| crystal | symmetry | method | hyperbolic bandwidth [eV] | metric chroma (C*) | L* value | red–green coordinate a* | colour coordinate b* | smallest eigenvalue of the plasma frequency tensor [eV] |
|---|---|---|---|---|---|---|---|---|
| Ca2CuGe2 | C2/m | r2SCAN | 0.02 | 2 | 72.8 | 0.00 | -2 | 2.50 |
| Fe5Co4Ge | R-3m, no. 166 | r2SCAN | 0.00 | 1 | 79 | 0.00 | 1 | 4.68 |
| Ta7Fe6 | R-3m, no. 166 | r2SCAN | 0.00 | 3 | 82 | 0.00 | 3 | 1.48 |
| Ta8CN7 | Fm-3m, no. 225 | r2SCAN | 0.00 | 2 | 94 | 1 | 1 | 7.89 |
| Cu4BiP10 | R3m, no. 160 | r2SCAN | 0.00 | 3 | 68.4 | 2 | -3 | 1.98 |
| Ti4SiC2 | Cmcm, no. 63 | r2SCAN | 0.00 | 2 | 74 | -1 | -2 | 2.62 |
| Sc2Pt3Si2 | Pbam | r2SCAN | 0.02 | 5.3 | 77 | 0.00 | 5 | 1.23 |
| Ag3ZnIn | P213, no. 198 | r2SCAN | 0.00 | 0.0 | 90 | 0.00 | 0.0 | 3.82 |